Within r²SCAN, Cr₂Si₂Tm in I4/mmm, no. 139 is found to have an average interband ε₂ between 800 and 2500 nm of 20.
B₂GaInNb₄ in P6̄m2, no. 187 was studied in r²SCAN, where its average interband ε₂ between 800 and 2500 nm equals 30.
Bi₄Rh₅Sr₂ in Fmmm, no. 69 was studied in r²SCAN, where its average interband ε₂ between 800 and 2500 nm equals 32.
CoIrSc in Imma, no. 74 was studied in r²SCAN, where its average interband ε₂ between 800 and 2500 nm equals 46.